| Crystal | Symmetry | Case | Theory | Remark | Result |
|---|---|---|---|---|---|
| methylated amorphous SiO2 (a model of SiOCH), with 2.8 Si-CH3 and 1.4 OH per nm² | - | reaction O-H* + Zr(NMe2)4 → O-Zr(NMe2)3* + HNMe2 (Zr(NMe2)4 = tetrakis(dimethylamido)zirconium), 1.45 nm² cell, gas at 10 Pa | transition-state theory on r2SCAN+rVV10 | this method missed its lab check on sticking probabilities; an upper limit; no saddle was found; one patch of a glass that a learned potential made; the slab may have a lower form | log10 of net reaction events per site per second at 150 °C, disregarding competing reactions 4.2; log10 of net reaction events per site per second at 250 °C, disregarding competing reactions 4.1; log10 of net reaction events per site per second at 350 °C, disregarding competing reactions 4.1; log10 of net reaction events per site per second at 450 °C, disregarding competing reactions 4.1 |
| A15 Mo3Ga | - | r2SCAN-relaxed structure | HSE | - | average Fermi velocity 5.98 ×10⁵ m/s |
| wurtzite AlN with Sr on 8.33% of the cation sites and Si on 8.33% of the cation sites | - | stress-free, one quasi-random Al40Sr4Si4N48 cell | r2SCAN+rVV10 | not checked against measurements | a-axis lattice constant 3.154 Å; c-axis lattice constant 5.076 Å |
| 4H-SiC | P63mc, No. 186 | Pt at the Si position (Pt_{Si}), at a hexagonal (h) Si lattice site, total spin moment 1 μB in the +1 charge state and 2 μB in the 0 charge state | DD-r2SCAN + one-dimensional multiphonon theory with HSE06 coupling | the spin is unsure; from an extrapolated curve; other routes probably dominate; such values missed their lab check badly, and real capture can be far faster | hole-capture cross section of the 0 charge state at 300 K, direct multiphonon process 9.3e-20 cm² |
| bare W(110) | - | (cyclopentadienyl)tris(dimethylamido)hafnium adsorbed on a full inhibitor layer of iodoethane (bound by EtI → C2H4* + I* + ½ H2; 2.7 per nm²), less one molecule per cell,, 1.48 nm² cell | transition-state theory on optB88-vdW//r2SCAN+rVV10 | not checked against measurements; the inhibitors move aside, over an unknown barrier; the reference layer relaxed to a lower form; with estimated vibrations | Arrhenius Ea for molecular desorption at 250 °C 1.28 eV; common logarithm of k_des in s⁻¹ for the molecularly adsorbed species leaving intact at 150 °C 8.8; common logarithm of k_des in s⁻¹ for the molecularly adsorbed species leaving intact at 250 °C 11.7 |
| lone potassium adatom on suspended monolayer 1H-TaS2 with one oxygen dopant replacing an S atom of the upper face | - | as adsorbed, incident from above | rev-vdW-DF2 | the same calculation in r2SCAN+rVV10 missed its lab check | height above the mid-plane of the sheet 3.52 Å |
| amorphous InGaZnO4 (a-InGaZnO4) | - | O vacancy holding two H (charge +1; as H2; the missing O was bonded to 2 In and 1 Ga; nearest metals In at 2.1 Å, Ga at 2.3 Å, In at 3.0 Å, Ga at 3.7 Å and Ga at 3.8 Å) | HSE | not checked against measurements; a learned potential made the glass; it may ionize in a larger cell | excess energy over the mean of the next higher and next lower charge states (positive means never the ground state) 1.63 eV |
| EtSH adsorbed on chlorinated monoclinic HfO2(-111), with 2.3 terminal Cl and 6.9 bridging Cl per nm² | - | adsorbed as the whole molecule, 0.76 per square nanometre | RPA@PBEsol//r2SCAN+rVV10 | not checked against measurements | adsorption energy (negative if bound) -0.31 eV |
| amorphous In-Ga-Zn oxide (In:Ga:Zn = 1:1:4) | - | Ga atom (bonded to 4 O; 3.20 Å from the defect) at interstitial H (charge -1; as H on metal; nearest metals Zn at 1.7 Å, In at 1.8 Å, Zn at 2.6 Å, Ga at 3.2 Å and Zn at 3.2 Å) | r²SCAN | such values missed their lab check; a learned potential made the glass; usually not the lowest form at this charge | gallium-71 quadrupolar coupling C_Q -11.7 MHz; asymmetry ηQ of the quadrupole coupling tensor 0.77 |
| gas-phase reaction Ta(CH2SiMe3)Cl4 → TaCl4 + CH2SiMe3 | - | - | ωB97M(2)//PBE0-D3(BJ) | - | DH_298 (bond dissociation enthalpy) 257.3 kJ mol⁻¹ |
| NiAl | Pm-3m | in compression along [111], other stresses relaxed | r²SCAN | past the first instability in r2SCAN | true compressive stress at 24% compression 234.6 GPa; true compressive stress at 26% compression 276.8 GPa; true compressive stress at 28% compression 324.7 GPa; true compressive stress at 30% compression 382.5 GPa |
| N2O adsorbed on hydroxylated monoclinic ZrO2(-111), with 4.5 bridging OH per nm² | - | coverage 0.75 per nm², intact | r2SCAN+rVV10 | not checked against measurements | adsorption energy (negative if bound) -0.48 eV |
| In-Zn-O in the amorphous phase (In:Zn at. ratio 1:5) | - | O atom (bonded to 1 In and 3 Zn; 2.47 Å from the defect) at interstitial H (charge +1; as a hydroxyl; nearest metals Zn at 2.4 Å, Zn at 2.5 Å, Zn at 2.5 Å, Zn at 2.6 Å and Zn at 2.7 Å) | r²SCAN | not checked against measurements; a learned potential made the glass; includes a lasting rearrangement of the glass; without the cell's charged background, about 0.2 eV higher per unit of positive charge; with the core hole its sign may differ | O 1s BE shift (initial state only) vs. mean O BE of the defect-free film 0.35 eV; defect-induced initial-state shift in the O 1s binding energy of the same atom 0.03 eV |
| amorphous Si3N4 film surface with NH2 and NH site densities of 4.3 and 4.3 nm⁻², respectively | - | reaction [C5HF6O2]* + RuO4 → [C5HF6O2]O2RuO2* at a full inhibitor layer of hexafluoroacetylacetone (enol) (bound by Hhfac + NH2* → C5HO2F6* + NH3; 1.7 per nm²), in-plane cell area 1.16 nm² | rev-vdW-DF2//r2SCAN+rVV10 | not checked against measurements; its edge-sharing tetrahedra may be unusually reactive; its electronic state is in doubt; one patch of a glass that a learned potential made; the slab has a lower form | energy change of reaction from isolated reactants to adsorbed products -0.79 eV |
| HfRuSb | F-43m | r2SCAN structure | r²SCAN | - | ballistic conductance per unit area across the (001) plane 0.727 ×10¹⁵ S/m²; ballistic conductance per unit area across the (110) plane 0.707 ×10¹⁵ S/m²; ballistic conductance per unit area across the (111) plane 0.700 ×10¹⁵ S/m² |
| Al2NiSc | Cmcm, No. 63 | r²SCAN meta-GGA geometry, axes labelled b, c, a from longest to shortest | r²SCAN | - | ballistic conductance per unit area across the (111) plane 0.521 ×10¹⁵ S/m² |